## triclinic Ba3Pb2Sn2Ge2 in P-1
HSE06 with spin-orbit coupling results
bandgap calculated using HSE06 with SOC: 0.08 eV
signed inversion gap at the HSE06 level (positive if normal, negative if inverted): -2.06 eV

## monoclinic CaMgRh2O5 in C2/m
r2SCAN meta-GGA results
volume: 11.6 Å³ per atom

## tetragonal V2Ni in I4/mmm
r2SCAN meta-GGA results
maximum atomic magnetic moment μ_max: 0.97 μ_B
J_s: 0.00 T
magnitude of the spin polarization at the Fermi level: 0.00 %
energetic preference for ferromagnetism over the lowest-lying alternative ordering: -21.9 meV per magnetic atom

## HgAs2O6 in P-31m
r2SCAN+rVV10 results
net magnetic moment μ: 0.00 μB/atom

## Cd3Fe9O16 in Pm
r2SCAN+U results
volume: 11.6 Å³ per atom

## monoclinic Sr3Mo2O7 in C2/c
r2SCAN+U results
net magnetic moment μ: 0.00 μB/atom

## orthorhombic AgZn2InSe4 in Pmn2_1
r2SCAN+rVV10 results
volume: 24.9 Å³ per atom

## orthorhombic CuIn2Si2N5 in Pnma
r2SCAN meta-GGA results
density: 5.59 g/cc
energy relative to competing phases: 68 meV/atom
atomization energy per atom: 4.77 eV per atom

## TiWFe3Be in P63mc
DFT (PBEsol) results
shear elastic modulus: 109 GPa
E: 282 GPa

## monoclinic NiIr2O5 in C2/c
r2SCAN+U results
remark: the magnetic order is undecided
net magnetic moment μ: 0.24 μB/atom

## tetragonal YCuAlP in P-4m2
r2SCAN+rVV10 results
ΔE_f: -1.02 eV per atom

## monoclinic MgBe2H6 in P2_1/c
HSE06 hybrid DFT results
calculated E_g: 5.06 eV